DFT results

At the DFT (r2SCAN) level, a W4BeB4(010) slab (space group Cmcm) shows a surface formation energy of 2.29 J/m^2. At the DFT-PBEsol level, a MoC(110) slab (space group Immm) shows a surface formation energy of 2.93 J/m^2. According to r2SCAN+rVV10, the (10-1) surface of FeTaSb7(BF4)7F36 (space group Pm) has a surface formation energy of 0.18 J/m^2. At the DFT (r2SCAN) level, the (010) surface of CdBeS2 (space group Pna21) shows a surface formation energy of 0.47 J/m^2. According to r2SCAN+rVV10, a CsSc2S3(01-12) slab (space group P-3m1) has a surface formation energy of 0.53 J/m^2. At the DFT (r2SCAN) level, an Ag2BiBr2F3(40-1) slab (space group C2/m) (remark: perhaps lowered by a distortion) shows a surface formation energy of 0.14 J/m^2. According to r2SCAN+rVV10, the (12-32) surface of HgBe3I6 (space group R-3) has a surface formation energy of 0.20 J/m^2. According to DFT (r2SCAN), the (0001) surface of Pb5Hf4ZrO15 (space group R-3) has a surface formation energy of 0.04 J/m^2. According to DFT (r2SCAN), a Sr15Be(O2)16(100) slab (space group Cm) has a surface formation energy of 0.40 J/m^2. At the DFT (r2SCAN) level, a CuScS2(11-20) slab (space group P3m1) shows a surface formation energy of 0.73 J/m^2. At the DFT (r2SCAN) level, the (001) surface of Zn23GaCr7TaN32 (space group Cm) (no spin) shows a surface formation energy of 1.06 J/m^2. According to DFT (r2SCAN), a NiZn2(10-10) slab (space group P-62m) (NM calculation) has a surface formation energy of 1.47 J/m^2. According to DFT (r2SCAN), a Cs5Ge3(113) slab (space group P-4b2) (remark: perhaps lowered by a distortion) has a surface formation energy of 0.09 J/m^2. According to DFT (r2SCAN), a C14 Laves phase MgZn2(10-12) slab has a surface formation energy of 1.01 J/m^2. According to DFT (r2SCAN), a Ba3AgCdS3F3(103) slab (space group Pmmn) has a surface formation energy of 0.65 J/m^2. At the DFT (r2SCAN) level, a TiVP4(001) slab (space group Cm) shows a surface formation energy of 1.28 J/m^2. At the r2SCAN+U level, the (103) surface of Ba2SrFe2TiO8 (space group P4/mmm) shows a surface formation energy of 1.08 J/m^2. According to r2SCAN+rVV10, an YCdScTe4(211) slab (space group Imma) has a surface formation energy of 0.58 J/m^2. According to DFT (r2SCAN), the (31-3) surface of Zr2GeO6 (space group C2/c) has a surface formation energy of 1.31 J/m^2. At the DFT (r2SCAN) level, a BaCaNI(10-17) slab (space group R3m) shows a surface formation energy of 0.32 J/m^2. At the DFT (r2SCAN) level, an Al2V4O9(01-12) slab (space group P-3c1) shows a surface formation energy of 1.52 J/m^2. At the DFT (r2SCAN) level, a TiPt6Zn(112) slab (space group P4/mmm) shows a surface formation energy of 1.92 J/m^2. At the DFT (r2SCAN) level, a TaBe(111) slab (space group Cmcm) shows a surface formation energy of 2.96 J/m^2. According to DFT (r2SCAN), a BaThAs2(10-17) slab (space group R-3m) has a surface formation energy of 0.73 J/m^2. At the DFT (r2SCAN) level, the (111) surface of Ba2HfTaO6 (space group Fm-3m) shows a surface formation energy of 1.46 J/m^2. At the r2SCAN+U level, a Cu6SnO8(331) slab (space group Fm-3m) shows a surface formation energy of 1.07 J/m^2. At the r2SCAN+rVV10 level, the (0001) surface of TiSi2N4 (space group P-3m1) shows a surface formation energy of 0.23 J/m^2. According to r2SCAN+rVV10, the (110) surface of Ca3Mg5F16 (space group P2/c) has a surface formation energy of 0.88 J/m^2. At the DFT (r2SCAN) level, a RuIr2Zn9(0001) slab (space group P-3m1) shows a surface formation energy of 1.10 J/m^2. At the DFT (r2SCAN) level, the (10-10) surface of PdCu47Ge6 (space group P-6) shows a surface formation energy of 1.40 J/m^2. According to r2SCAN+rVV10, a HoErB8(201) slab (space group Cmmm) has a surface formation energy of 2.36 J/m^2. At the r2SCAN+rVV10 level, the (111) surface of PbLaS (space group P4/nmm) (remark: perhaps lowered by a distortion) shows a surface formation energy of 0.69 J/m^2.